First-principles data

compound, space group, system, functional, remark, result
Cs6K3Al3H4F14, Immm, -, r²SCAN, -, magnetization M 0.0 μB/atom
NdInO3 perovskite, -, -, "HSE06 with spin-orbit coupling where it matters, over all directions", without spin-orbit coupling, me* 0.40 m_0
LiBiO2(OH)2, P1, -, r2SCAN+D4, -, calculated band gap Eg 1.9 eV
Ca9Ru2O9, I4/mmm, (112)-oriented surface, r²SCAN, -, surface energy 0.9 J m⁻²